Relaxed structures from a DFT study of the reaction O-H* + BCl3 + NMe3 → O-BCl2* + NMe3·HCl (first ligand exchange) on α-cristobalite SiO2(101) with 4.9 single silanols per nm²

They can include metastable forms, forms that only their symmetry keeps from distorting, and reference structures, such as a clean host or a free molecule. Many lattices were held, and may come from another functional. Learned potentials proposed many of the starting structures, and made any amorphous part.

A slab (1 B, 3 C, 3 Cl, 25 H, 1 N, 64 O and 32 Si atoms), relaxed in r2SCAN+rVV10 with the first 40 atoms held:
129
Lattice="12.8567 0 0 -2.0524 12.6918 0 0 0 25" pbc="T T F"
H 7.08 2.814 6
H 3.353 5.987 6
H -0.375 9.16 6
H 8.755 12.333 6
H 1.73 0.184 6.474
H 10.859 3.357 6.474
H 7.132 6.53 6.474
H 3.405 9.703 6.474
O 5.86 1.102 7.332
O 2.133 4.275 7.332
O 11.262 7.448 7.332
O 7.535 10.621 7.332
Si 6.589 2.542 7.355
Si 2.862 5.715 7.355
Si -0.866 8.888 7.355
Si 8.264 12.061 7.355
Si 2.254 0.294 7.843
O 9.266 0.518 7.774
Si 11.383 3.467 7.843
O 5.539 3.691 7.774
Si 7.656 6.64 7.843
O 1.812 6.864 7.774
Si 3.929 9.813 7.843
O 10.942 10.037 7.774
O 0 2.816 7.898
O 9.129 5.989 7.898
O 5.402 9.162 7.898
O 1.675 12.335 7.898
Si 5.232 0.017 8.345
O 2.383 1.84 8.29
Si 1.505 3.19 8.345
O 11.512 5.013 8.29
Si 10.634 6.363 8.345
O 7.785 8.186 8.29
Si 6.907 9.536 8.345
O 4.058 11.358 8.29
O 7.806 2.577 8.414
O 4.078 5.75 8.414
O 0.351 8.923 8.414
O 9.48 12.096 8.414
Si 1.653 8.065 8.85
Si 9.105 1.718 8.853
O 10.408 2.674 8.866
Si 5.377 4.891 8.851
O 6.68 5.847 8.867
O 2.953 9.024 8.867
Si 10.784 11.24 8.855
O -0.773 12.198 8.865
O 5.246 0.66 9.825
O 1.536 3.84 9.819
O 10.62 6.995 9.835
O 6.919 10.185 9.819
O 8.912 1.135 10.348
O 5.17 4.303 10.34
O 1.471 7.475 10.343
O 10.625 10.676 10.361
O 0.05 2.184 11.213
Si 0.842 3.597 11.248
O 5.451 8.533 11.244
Si 4.572 0.434 11.268
O 9.18 5.372 11.319
Si 9.968 6.787 11.299
Si 6.241 9.948 11.259
O 1.733 11.708 11.262
O 3.557 1.646 11.599
O -0.178 4.809 11.561
O 5.223 11.163 11.582
O 8.973 8.009 11.651
Si 9.388 1.36 11.882
Si 5.658 4.522 11.87
Si 1.946 7.693 11.875
Si 11.076 10.908 11.903
O 10.86 0.748 12.13
O 7.115 3.88 12.104
O 9.507 2.927 12.24
O 5.797 6.092 12.216
O 3.415 7.09 12.151
O 2.051 9.262 12.238
O -0.317 10.292 12.205
O -1.656 12.479 12.265
O 5.731 0.456 12.398
Si 12.4 1.153 12.365
O 1.99 3.622 12.388
Si 8.647 4.287 12.408
O 11.159 6.802 12.401
Si 4.968 7.467 12.375
O 7.396 9.977 12.384
Si 1.242 10.65 12.394
Si 3.32 2.774 12.743
Si -0.386 5.915 12.727
Si 5.005 12.283 12.734
O 8.335 0.575 12.831
O 4.59 3.77 12.83
O 0.889 6.913 12.822
Si 8.732 9.152 12.786
O 10.003 10.147 12.833
O -0.24 1.874 13.814
O 5.211 8.114 13.849
O 8.767 4.876 13.91
O 1.531 11.28 13.873
H 2.47 11.309 14.119
H 0.652 1.798 14.185
O 2.965 2.07 14.168
H -0.448 4.24 14.217
O -0.667 5.179 14.152
H 6.118 8.067 14.187
O 8.359 8.514 14.221
O 4.634 11.562 14.151
H 9.645 5.075 14.256
H 3.451 1.275 14.412
H 5.133 10.773 14.393
H -0.164 9.082 14.74
H 9.032 8.294 14.886
H -0.223 7.38 15.286
H 1.33 8.256 15.277
C 0.252 8.347 15.427
Cl 10.809 10.537 15.989
H 0.606 10.759 16.342
Cl 10.305 7.602 16.599
N 0.005 8.795 16.833
H 1.89 9.718 17.015
B 11.276 9.133 17.07
C 0.84 10.006 17.091
H 1.497 7.46 17.496
H -0.173 6.833 17.597
C 0.463 7.704 17.745
H 0.62 10.379 18.09
H 0.389 8.047 18.774
Cl 11.018 9.524 18.84

A slab (1 B, 2 Cl, 15 H, 64 O and 32 Si atoms), relaxed in r2SCAN+rVV10 with the first 40 atoms held:
114
Lattice="12.8567 0 0 -2.0524 12.6918 0 0 0 25" pbc="T T F"
H 7.08 2.814 6
H 3.353 5.987 6
H -0.375 9.16 6
H 8.755 12.333 6
H 1.73 0.184 6.474
H 10.859 3.357 6.474
H 7.132 6.53 6.474
H 3.405 9.703 6.474
O 5.86 1.102 7.332
O 2.133 4.275 7.332
O 11.262 7.448 7.332
O 7.535 10.621 7.332
Si 6.589 2.542 7.355
Si 2.862 5.715 7.355
Si -0.866 8.888 7.355
Si 8.264 12.061 7.355
Si 2.254 0.295 7.843
O 9.267 0.518 7.774
Si 11.383 3.467 7.843
O 5.539 3.691 7.774
Si 7.656 6.64 7.843
O 1.812 6.864 7.774
Si 3.929 9.813 7.843
O 10.941 10.037 7.774
O 0 2.816 7.898
O 9.129 5.989 7.898
O 5.402 9.162 7.898
O 1.675 12.335 7.898
Si 5.232 0.017 8.345
O 2.383 1.84 8.29
Si 1.505 3.19 8.345
O 11.512 5.013 8.29
Si 10.634 6.363 8.345
O 7.785 8.186 8.29
Si 6.907 9.536 8.345
O 4.058 11.358 8.29
O 7.806 2.577 8.414
O 4.078 5.75 8.414
O 0.351 8.923 8.414
O 9.481 12.096 8.414
Si 10.774 11.238 8.848
Si 9.108 1.72 8.854
O 10.409 2.677 8.864
Si 5.379 4.893 8.855
O 6.682 5.848 8.865
Si 1.651 8.065 8.854
O 2.953 9.023 8.867
O -0.771 12.185 8.869
O 5.246 0.635 9.841
O 1.53 3.832 9.822
O 10.672 7.01 9.82
O 6.934 10.178 9.822
O 10.515 10.667 10.336
O 8.934 1.151 10.356
O 5.189 4.327 10.357
O 1.459 7.495 10.355
O 0.135 2.111 11.233
O 9.226 5.314 11.205
O 5.473 8.503 11.217
Si 4.617 0.394 11.306
Si 0.874 3.554 11.264
Si 9.998 6.738 11.254
Si 6.264 9.919 11.261
O 1.755 11.674 11.278
O -0.175 4.734 11.609
O 8.965 7.93 11.591
O 5.249 11.124 11.604
O 3.603 1.6 11.665
Si 9.415 1.355 11.892
Si 5.678 4.535 11.89
Si 1.929 7.672 11.896
Si 11.025 10.828 11.86
O -0.357 10.178 11.981
O 10.892 0.749 12.132
O 7.153 3.926 12.122
O 3.411 7.089 12.132
O 9.529 2.919 12.282
O 5.791 6.1 12.278
O 2.02 9.238 12.308
Si 1.158 10.593 12.312
O -1.667 12.378 12.289
O 5.778 0.387 12.427
Si 12.445 1.093 12.381
O 2.043 3.605 12.378
Si 8.7 4.3 12.364
O 11.157 6.754 12.384
Si 4.956 7.479 12.371
O 7.425 9.921 12.387
Si -0.393 5.871 12.746
Si 8.732 9.041 12.748
O 8.364 0.57 12.829
Si 3.362 2.758 12.777
O 4.639 3.746 12.847
O 0.891 6.853 12.827
O 10.01 10.034 12.836
Si 5.065 12.23 12.782
O -0.171 1.791 13.834
O 8.918 5.026 13.81
O 5.164 8.195 13.821
O 1.269 11.324 13.78
H 0.74 1.772 14.166
O 2.96 2.123 14.218
H 9.815 4.966 14.171
O -0.754 5.163 14.168
H 6.067 8.172 14.174
O 8.381 8.302 14.155
H 4.915 10.55 14.247
O 4.884 11.514 14.218
H -0.388 4.285 14.332
H 8.689 7.393 14.265
H 3.512 1.457 14.644
B 0.982 10.993 15.041
Cl 0.301 9.434 15.466
Cl 1.28 12.178 16.308

A slab (1 B, 2 Cl, 15 H, 64 O and 32 Si atoms), relaxed in r2SCAN+rVV10 with the first 40 atoms held:
114
Lattice="12.8567 0 0 -2.0524 12.6918 0 0 0 25" pbc="T T F"
H 7.08 2.814 6
H 3.353 5.987 6
H -0.375 9.16 6
H 8.755 12.333 6
H 1.73 0.184 6.474
H 10.859 3.357 6.474
H 7.132 6.53 6.474
H 3.405 9.703 6.474
O 5.86 1.102 7.332
O 2.133 4.275 7.332
O 11.262 7.448 7.332
O 7.535 10.621 7.332
Si 6.589 2.542 7.355
Si 2.862 5.715 7.355
Si -0.866 8.888 7.355
Si 8.264 12.061 7.355
Si 2.254 0.295 7.843
O 9.267 0.518 7.774
Si 11.383 3.467 7.843
O 5.539 3.691 7.774
Si 7.656 6.64 7.843
O 1.812 6.864 7.774
Si 3.929 9.813 7.843
O 10.941 10.037 7.774
O 0 2.816 7.898
O 9.129 5.989 7.898
O 5.402 9.162 7.898
O 1.675 12.335 7.898
Si 5.232 0.017 8.345
O 2.383 1.84 8.29
Si 1.505 3.19 8.345
O 11.512 5.013 8.29
Si 10.634 6.363 8.345
O 7.785 8.186 8.29
Si 6.907 9.536 8.345
O 4.058 11.358 8.29
O 7.806 2.577 8.414
O 4.078 5.75 8.414
O 0.351 8.923 8.414
O 9.481 12.096 8.414
Si 9.108 1.72 8.852
O 10.409 2.676 8.864
Si 5.38 4.894 8.853
O 6.681 5.849 8.865
Si 1.65 8.065 8.852
O 2.952 9.022 8.868
Si 10.776 11.238 8.85
O -0.771 12.188 8.868
O 5.242 0.626 9.845
O 1.533 3.831 9.823
O 10.672 7.015 9.817
O 6.925 10.178 9.823
O 1.448 7.485 10.347
O 10.542 10.663 10.341
O 8.926 1.152 10.351
O 5.194 4.325 10.355
O 0.119 2.124 11.231
O 9.222 5.326 11.202
O 5.454 8.515 11.222
Si 4.613 0.397 11.313
Si 0.871 3.559 11.264
Si 9.995 6.749 11.252
Si 6.252 9.927 11.265
O 1.736 11.685 11.302
O -0.168 4.748 11.603
O 8.963 7.941 11.588
O 5.244 11.138 11.611
O 3.609 1.615 11.662
Si 9.413 1.365 11.883
Si 5.686 4.545 11.884
Si 1.926 7.664 11.884
Si 11.031 10.838 11.872
O -0.355 10.185 12.037
O 10.885 0.743 12.116
O 7.157 3.931 12.124
O 3.404 7.067 12.109
O 9.542 2.93 12.264
O 5.799 6.112 12.263
O 2.029 9.231 12.285
Si 1.17 10.586 12.336
O -1.661 12.395 12.275
O 5.771 0.385 12.437
Si 12.434 1.097 12.372
O 2.035 3.596 12.385
Si 8.706 4.306 12.36
O 11.154 6.762 12.381
Si 4.942 7.477 12.364
O 7.413 9.919 12.389
Si -0.396 5.879 12.744
Si 8.726 9.05 12.747
O 8.357 0.601 12.828
Si 3.37 2.771 12.775
O 4.641 3.766 12.843
O 0.885 6.866 12.83
O 9.994 10.054 12.831
Si 5.072 12.247 12.789
O -0.202 1.795 13.83
O 8.929 5.024 13.808
O 5.113 8.178 13.824
O 1.386 11.237 13.823
H 0.687 1.727 14.207
O 3 2.133 14.224
H 9.829 4.968 14.164
O -0.76 5.165 14.161
H 6.013 8.206 14.181
O 8.393 8.311 14.157
O 4.967 11.55 14.24
H -0.391 4.289 14.325
H 8.694 7.4 14.262
H 4.744 10.613 14.279
H 3.661 1.649 14.732
B 0.838 11.482 15.008
Cl -0.799 11.004 15.414
Cl 1.796 12.34 16.22

A slab (1 B, 2 Cl, 15 H, 64 O and 32 Si atoms), relaxed in r2SCAN+rVV10 with the first 40 atoms held:
114
Lattice="12.8567 0 0 -2.0524 12.6918 0 0 0 25" pbc="T T F"
H 7.08 2.814 6
H 3.353 5.987 6
H -0.375 9.16 6
H 8.755 12.333 6
H 1.73 0.184 6.474
H 10.859 3.357 6.474
H 7.132 6.53 6.474
H 3.405 9.703 6.474
O 5.86 1.102 7.332
O 2.133 4.275 7.332
O 11.262 7.448 7.332
O 7.535 10.621 7.332
Si 6.589 2.542 7.355
Si 2.862 5.715 7.355
Si -0.866 8.888 7.355
Si 8.264 12.061 7.355
Si 2.254 0.295 7.843
O 9.267 0.518 7.774
Si 11.383 3.467 7.843
O 5.539 3.691 7.774
Si 7.656 6.64 7.843
O 1.812 6.864 7.774
Si 3.929 9.813 7.843
O 10.941 10.037 7.774
O 0 2.816 7.898
O 9.129 5.989 7.898
O 5.402 9.162 7.898
O 1.675 12.335 7.898
Si 5.232 0.017 8.345
O 2.383 1.84 8.29
Si 1.505 3.19 8.345
O 11.512 5.013 8.29
Si 10.634 6.363 8.345
O 7.785 8.186 8.29
Si 6.907 9.536 8.345
O 4.058 11.358 8.29
O 7.806 2.577 8.414
O 4.078 5.75 8.414
O 0.351 8.923 8.414
O 9.481 12.096 8.414
Si 9.109 1.722 8.851
O 10.41 2.678 8.865
Si 5.379 4.892 8.853
O 6.68 5.849 8.865
Si 1.649 8.064 8.852
O 2.952 9.021 8.868
Si 10.779 11.237 8.852
O -0.772 12.19 8.867
O 5.231 0.641 9.834
O 1.538 3.844 9.817
O 10.669 7.018 9.816
O 6.911 10.168 9.832
O 5.2 4.3 10.346
O 1.439 7.484 10.345
O 10.561 10.663 10.345
O 8.942 1.158 10.358
O 0.141 2.139 11.227
O 9.198 5.359 11.207
Si 4.595 0.43 11.299
Si 0.878 3.581 11.258
Si 9.993 6.769 11.253
O 5.462 8.55 11.312
Si 6.275 9.947 11.297
O 1.764 11.703 11.344
O 3.588 1.643 11.641
O -0.174 4.761 11.591
O 8.979 7.976 11.591
O 5.288 11.183 11.642
Si 9.455 1.398 11.878
Si 5.69 4.536 11.875
Si 1.934 7.662 11.877
Si 11.074 10.845 11.871
O -0.315 10.197 12.044
O 10.916 0.771 12.13
O 7.161 3.917 12.124
O 3.405 7.038 12.073
O 9.568 2.965 12.245
O 5.811 6.106 12.217
O 2.05 9.223 12.284
O -1.634 12.406 12.263
O 5.795 0.478 12.386
Si 12.473 1.11 12.374
O 2.037 3.638 12.384
Si 8.702 4.324 12.358
O 11.153 6.768 12.382
Si 4.933 7.453 12.392
O 7.455 9.966 12.4
Si 1.212 10.597 12.389
Si -0.394 5.888 12.738
Si 5.081 12.347 12.736
O 8.401 0.637 12.845
Si 3.359 2.79 12.768
O 4.644 3.767 12.841
O 0.888 6.871 12.829
Si 8.762 9.082 12.758
O 10.04 10.073 12.845
O -0.145 1.799 13.831
O 8.923 5.026 13.814
O 5.033 8.033 13.897
O 1.408 11.27 13.86
H 0.763 1.759 14.171
O 2.98 2.13 14.204
H 9.826 4.978 14.162
O -0.757 5.169 14.154
H 5.905 8.249 14.249
O 8.44 8.348 14.171
O 4.856 11.622 14.188
H -0.372 4.301 14.323
H 8.686 7.419 14.259
H 3.608 1.521 14.612
H 1.36 10.695 14.629
B 4.149 11.85 15.288
Cl 5.691 0.797 15.744
Cl 3.739 10.529 16.367
